Pd21Ge8 (I41/a): calculated and measured properties

### Density
| source | value | notes |
|---|---|---|
| DFT (r2SCAN) | 10.76 g/cm³ | calculated |
| r2SCAN+rVV10 | 10.9 g/cm³ | calculated |
| measured | 10.92 g/cm³ | Pt8Al21 type |